| compound | case | functional | remark | result |
|---|---|---|---|---|
| reaction IrCp(CO)2* → IrCp(CO)* + CO* on Ir(111) precovered with 5.0 O per nm² | surface cell area 1.61 nm² | r2SCAN+rVV10//rev-vdW-DF2 | the same calculation in rev-vdW-DF2 missed its lab check on clean surfaces' barriers; it binds differently on the clean surface | energy of the transition state less that on the clean surface, both relative to the gas 0.86 eV |
| amorphous multicomponent oxide with In, Ga and Zn cations in a mole ratio of 3:2:1 | Ga atom (bonded to 4 O; to 5 O without the defect; 3.38 Å from the defect) at an O vacancy holding one H (charge -1; as H on metal; the missing O was bonded to 1 In, 1 Ga and 1 Zn; nearest metals Zn at 1.9 Å, Ga at 1.9 Å, In at 2.2 Å, Ga at 3.2 Å and In at 3.7 Å) | r2SCAN meta-GGA | such values missed their lab check; a learned potential made the glass; metals trap two of the electrons, and in HSE06 such forms are almost never as stable as charge +1 | quadrupole coupling C_Q of ⁷¹Ga 22.1 MHz; field-gradient asymmetry η 0.77 |
| non-crystalline SiO<sub>2</sub> with 1 mol of OH per 6 mol of Si (simulation cell Si<sub>36</sub>O<sub>75</sub>H<sub>6</sub>) | one Cl2 molecule, at the limiting aperture of a single model cell, centered 0.73 Å from the closest atom of the undeformed glass, with a nearest contact of 2.31 Å from diffusant Cl to network H | rev-vdW-DF2 on r2SCAN+rVV10 geometries | not checked against measurements; the glass is a bond-switching model | barrier to permeation (highest point of the easiest path through the glass, relative to the free gas) 0.92 eV; barrier to diffusion (highest point of the easiest path through the glass, relative to the lowest site) 1.26 eV |
| (2×1) Si(001) with H termination everywhere else | band of the twist of SiH2 bonded to two Si (one mode per cell) at the reacting site before the step Cl* + H* → HCl(g) (with one atom from each of two neighbouring top atoms that aren't dimerised (SiH-Cl and SiH-H); each site atom also has an outer H), cell area 2.4 nm² | r2SCAN+rVV10 | not checked against measurements | infrared intensity (per cell, field normal to the surface) 0.0 km/mol |
| pristine copper (100) substrate | C atom (in C6H5CoO; bonded to H, 2 C and Co; one of 5 alike) of the adsorbed product of the step CoCp(CO)2 → Co(C5H5)(CO)* + CO*, coverage = 0.99/nm2 | RPBE ΔSCF on r2SCAN+rVV10 geometries | not checked against measurements; the product may have lower forms | core-level C 1s binding-energy shift (relative to C bonded to H, 2 C and Co in gaseous CoCp(CO)2, after adding the adsorbate-free surface's work function) -1.79 eV |
| gaseous CrO2H2 | name: dihydridodioxochromium | G0W0@ωB97X-D3(BJ)//ωB97X-D3(BJ) | not checked against measurements | binding energy of occupied level 1 (counted from the highest, with levels of like energy grouped) 12.4 eV; binding energy of occupied level 2 (counted from the highest, with levels of like energy grouped) 12.7 eV; binding energy of occupied level 3 (counted from the highest, with levels of like energy grouped) 13.2 eV; binding energy of occupied level 4 (counted from the highest, with levels of like energy grouped) 14.0 eV; binding energy of occupied level 5 (counted from the highest, with levels of like energy grouped) 14.0 eV; binding energy of occupied level 6 (counted from the highest, with levels of like energy grouped) 14.5 eV |
| gaseous Zr(NHMe)(NMe2)3 | name: tris(dimethylamido)(methylamido)zirconium | binary-encounter-Bethe (BEB) theory on G0W0 levels//ωB97X-D3(BJ) | not checked against measurements | total electron-impact ionization cross section at 8 eV 0.0681 Å²; total electron-impact ionization cross section at 10 eV 1.43 Å²; total electron-impact ionization cross section at 12 eV 3.28 Å²; total electron-impact ionization cross section at 15 eV 7.04 Å²; total electron-impact ionization cross section at 20 eV 15.4 Å²; total electron-impact ionization cross section at 30 eV 27.1 Å² |
| wurtzite Zn0.67Mg0.33O with Sc on 8.33% of the cation sites and compensating vacancies on 4.17% of the cation sites | stress-free, one quasi-random Zn26Mg16Sc4O48 cell, single domain | r2SCAN meta-GGA | the same calculation in r2SCAN+rVV10 missed its lab check; functionals disagree widely | piezoelectric constant d33,f of a clamped film (along c) 17.50 pm/V |